When W3Ta3SiGe2 (P-6) is calculated with DFT-PBEsol, the formation energy per atom is -0.26 eV/atom. When Fe incorporated on the Co sublattice (site 1 of 3) in Co4IrRu2Ti (C2/m) (1 out of 16) is calculated with hybrid DFT (HSE06) (remark: doubtful: it includes the strain energy of another functional's geometry), the substitution energy is -14.05 eV. When Ti2FeLiO6 (R3) is calculated with hybrid DFT (HSE06) (remark: not the ground state), the magnetic moment per atom is 0.50 μB/atom. When Sb incorporated on the Ge sublattice in ordered Sn0.4Ge0.2Si0.4 (C2/m) (1 out of 6) is calculated with MACE-MPA-0 (machine-learned potential), the substitution energy is 0.24 eV. We ran HSE12s on Pd incorporated on the Ge sublattice in Ni2Ge (dinickel germanide) (P63/mmc) (1 out of 12) and found that its mean density of states in a window of roughly ±0.4 eV centred on E_F is 0.378 states/eV per atom. When ordered LaAs0.5Sb0.5 (P63/mmc) is calculated with DFT (r2SCAN), the formation energy per atom is -1.61 eV/atom. We ran DFT (r2SCAN) on the (0 0 1) surface of lacunar spinel GaTi4S8 (9.8 Å thick layer) and found that its E_vac − E_F is 4.82 eV. We ran r2SCAN+D3(BJ) on Ti incorporated on the Zr sublattice in RuZrI6 (P31m) (1 out of 6) and found that its substitution energy is 1.05 eV. We ran MACE-MPA-0 (machine-learned potential) on Ag incorporated on the Pd sublattice (next to 2 Pd, 6 Ru and 4 Ta) in Pd3Ru3Ta2 (Pmmm) (1 out of 12) and found that its substitution energy is 1.40 eV. We ran N12 on a (10-11) film of Co5Te6 (about 11 Å thick) and found that its E_vac − E_F is 4.23 eV. As measured, TmS (Fm-3m) has a = 5.42 Å. We ran DFT-PBEsol on TmS (thulium monosulphide) (Fm-3m) and found that its unit cell dimension a is 5.457 Å, its calculated density is 8.216 g/cm^3, its mean nearest-neighbour (NN) spacing is 2.728 Å and its minimum interatomic distance is 2.728 Å. We ran DFT-PBEsol on a neutral Ge antisite on the C site in Y3GeC (Cmcm) (vs. pure elements, 30 atoms/cell) and found that its defect formation enthalpy ΔH_f is 0.24 eV. When the (0001) surface of Ag3Al4 (R-3m) (15.2 Å film) is calculated with MACE-MPA-0 (machine-learned potential), the surface formation energy is 0.74 J/m2. As measured, TeO2 (P41212) has an optical gap of 3.5 eV. When TeO2 (tellurium(IV) oxide) (Pmc21) is calculated with RS-DDH, the calculated energy band gap is 4.76 eV. When P incorporated on the As sublattice in NiTi2As (P-1) (1 out of 8) is calculated with DFT-PBEsol (remark: doubtful: it relaxed to a cell whose proportions differ from the given one's by over 8%), the substitution energy is -0.82 eV. When the (1 0 0) surface of NiNdSb2 (P4/nmm) (4.3 Å thick layer) is calculated with PBEsol+SOC (remark: doubtful: differences from other cells or methods may come from unequal k-meshes, smearings or other settings), the largest absolute orbital contribution to an atom's magnetic moment is 2.079 Bohr magnetons. We ran DFT-PBEsol on TaNa2CsSe4 (I-42m) and found that its formation energy per atom is -0.99 eV/atom. We ran DFT (r2SCAN) on SnSc3 (Pm-3m) and found that its atomic volume is 23.0 Å3/atom. We ran SOGGA on the (0 1 0) surface of FeUSi (Pnma) (7.7 Å thick layer) and found that its calculated energy band gap is 0.00 eV. We ran MACE-MPA-0 (machine-learned potential) on Mo10NbTa3Ti2 (Pmmm) and found that its bulk elastic modulus is 247 GPa. When a neutral Se self-interstitial in Zn2CdMgSe4 (Pmm2) (32-atom host supercell) is calculated with hybrid DFT (HSE06), the calculated largest energy gap near the Fermi level is 2.193 eV and the calculated electronic gap between occupied and empty levels is 2.193 eV. When the (11-20) surface of KZnSb (P-6m2) (11.2 Å film) is calculated with hybrid DFT (HSE06), the IP is 3.98 eV. We ran PET-OMat-S (machine-learned potential) on Zr3AuN (Pm-3m) and found that its longitudinal acoustic velocity (polycrystalline average) is 5.204 km/s, its polycrystalline shear wave velocity is 2.695 km/s and its Debye temperature from elastic wave velocities is 344.6 K. We ran DFT-PBEsol on the (010) surface of RbAuSeS2 (C2/c) (12.4 Å film) and found that its electron affinity (EA) is 2.82 eV. We ran rMS-RPBEl on a neutral N vacancy (next to 3 Mo and 3 W) in MoW4TaN6 (P-6m2) (48-atom host supercell) and found that its mean density of states in a window of roughly ±0.4 eV centred on E_F is 0.427 states/eV per atom. We ran r2SCAN+D3(BJ) on a nanosheet of MoTaTe4 (Pmn21) (1 layer thick) and found that its calculated energy band gap is 0.00 eV. We ran BEEF-vdW on Br incorporated on the S sublattice (site 1 of 7) in Mo2Nb2S7Se (P3m1) (1 out of 21) (remark: doubtful: it includes the strain energy of another functional's geometry) and found that its substitution energy is -0.21 eV. When Hf incorporated on the Y sublattice in YLa2Mg5 (C2/m) (1 out of 4) is calculated with sX-LDA, the mean density of states in a window of roughly ±0.4 eV centred on E_F is 0.764 states/eV per atom. We ran DFT-PBEsol on a neutral Sr vacancy in BiSrBS4 (P-1) (28-atom host supercell) and found that its calculated largest energy gap near the Fermi level is 1.376 eV and its calculated electronic gap between occupied and empty levels is 1.376 eV. We ran DFT (r2SCAN) on a neutral Ag self-interstitial in In2ZnAg9 (P4/mmm) (24-atom host supercell) and found that its maximum host-atom displacement is 1.615 Å. We ran DFT-PBEsol on InAl3AsSb3 (Cm) and found that its Vickers hardness predicted by an empirical model is 4.294 GPa, its longitudinal acoustic velocity (polycrystalline average) is 4.493 km/s, its polycrystalline shear wave velocity is 2.491 km/s and its Debye temperature from elastic wave velocities is 269.5 K. We ran hybrid DFT (HSE06) on As substituting for Te (site 3 of 5) in a sheet of In2Ga4Te5Se (1 in 15) (remark: doubtful) and found that its net spin magnetization integrated over the cell is 1 Bohr magnetons.